Computed values

Task: estimate the r2SCAN result for monoclinic P21/c ZrO2 with 12.5% cation-site B doping and 3.12% of O sites vacant for charge compensation (stress-free, one quasi-random Zr28B4O62 cell) (remark: not checked against measurements).
Answer: smallest pseudocubic lattice constant 5.162 Å, bpc (apc ≤ bpc ≤ cpc) 5.182 Å and longest cell edge in the pseudocubic setting 5.314 Å

Task: estimate the RPBE result for diffusion of the interstitial O along the (211) twin boundary in θ-CuAl2 (remark: not checked against measurements).
Answer: E_segr vs the same defect in bulk CuAl2 (<0 = bound) -0.39 eV

Q: What does LAK on r2SCAN geometries give for a Zn atom (with a share of the trapped electrons; neighbours O at 1.98, 2.04 and 2.05 Å; nearest metal Ga at 2.38 Å; 3.55 Å from the defect) at interstitial H (charge -1; as a hydroxyl; nearest metals Zn at 2.4 Å, Ga at 2.5 Å, Zn at 2.5 Å, Zn at 2.5 Å and Ga at 3.0 Å) in amorphous gallium zinc oxide with an atomic Ga:Zn ratio of 1:2 (remark: such values missed their lab check; a learned potential made the glass; metals trap two of the electrons, and in HSE06 such forms are almost never as stable as charge +1)?
A: The C_Q (e²qQ/h) of ⁶⁷Zn is -23.3 MHz and the quadrupole asymmetry parameter η is 0.63.

Q: What does scalar-relativistic r2SCAN give for an isolated pair of neutral Mg and Fe atoms (lowest electronic state found)?
A: The excitation energy from the lowest to the next electron configuration found at 0.9 Å is 0.76 eV, the excitation energy from the lowest to the next electron configuration found at 1 Å is 0.02 eV, the excitation energy from the lowest to the next electron configuration found at 1.1 Å is 0.56 eV, the excitation energy from the lowest to the next electron configuration found at 1.3 Å is 0.61 eV, the excitation energy from the lowest to the next electron configuration found at 1.4 Å is 0.28 eV and the excitation energy from the lowest to the next electron configuration found at 1.6 Å is 0.27 eV.